compound; space group; system; theory; remark; result
Nb2ScZnN4; P63/mmc, hexagonal; -; the learned potential PET-MAD, at its own relaxed structure and not DFT's; -; "MLIP-relaxed volume 10.97 A^3/atom; formation energy from a machine learning potential at its own optimized geometries -1.300 eV/atom; formation energy with respect to competing phases, with relaxations and energies from the same ML interatomic potential 39 meV/atom"
Zn6Te2Se4O8; P21, monoclinic; -; r2SCAN+rVV10; -; magnetic moment 0.00 μB/atom
Cu5BO3Se; R32, rhombohedral; -; r2SCAN+rVV10; the magnetic order is undecided; magnetic moment 0.12 μB/atom
Ga2CoSe3; C2/m, monoclinic; -; r2SCAN+rVV10; -; "D_calc 5.50 g/cm3; energy above the convex hull of competing phases 210 meV/atom; cohesive energy 3.56 eV/atom; electronic density of states at the Fermi level N(EF) 0.37 per eV per atom"
Ba2K2OTe2; I4/mmm, tetragonal; -; DD-RSH-CAM with spin-orbit coupling; -; calculated energy by which the lowest direct gap exceeds the band gap with the DD-RSH-CAM functional 0.14 eV
Fe2La2SrO7; I4mm, tetragonal; -; r2SCAN+U; -; "shear modulus 83 GPa; E-modulus 212 GPa"
ZrYAsS5; P21, monoclinic; -; r2SCAN+rVV10; -; "D_calc 4.24 g/cm3; energy above the convex hull of competing phases 59 meV/atom; cohesive energy 5.05 eV/atom"
NiNa2N; P-3m1, trigonal; -; DFT (r2SCAN); -; ΔEf -0.16 eV/atom
CrPt3CuS5; P-1, triclinic; -; r2SCAN+rVV10; -; volume per atom 17.6 A^3/atom
Li2MgZnP2; P-4m2; -; LAK; -; ΔEf -0.76 eV/atom
Bi5Sn3Tb; P3m1, trigonal; nonmagnetic calculation; r2SCAN+rVV10; -; ΔEf -0.16 eV/atom
Ag5S3; P21/m, monoclinic; -; r2SCAN+rVV10; -; "D_calc 5.98 g/cm3; energy above the convex hull of competing phases 87 meV/atom; cohesive energy 3.15 eV/atom"
FePd2Au; P4/mmm; -; r2SCAN+DMFT at 600 K with a fixed double counting, paramagnetic; -; "DMFT bandgap Eg in the PM phase 0.0 eV; largest instantaneous local magnetic moment along one axis from DMFT 3.04 μB; largest long-lived local moment along one axis in paramagnetic DMFT 2.91 μB"
WNa4Se4S; P21/c, monoclinic; -; DFT (r2SCAN); -; ΔEf -0.97 eV/atom
MnLiNa2H6; Fm-3m, cubic; -; DFT (r2SCAN); -; volume per atom 9.3 A^3/atom
Zn2RuRe2P3; Pmc21, orthorhombic; -; r2SCAN+rVV10; -; "D_calc 10.40 g/cm3; energy above the convex hull of competing phases 176 meV/atom; cohesive energy 4.81 eV/atom; electronic density of states at the Fermi level N(EF) 0.43 per eV per atom"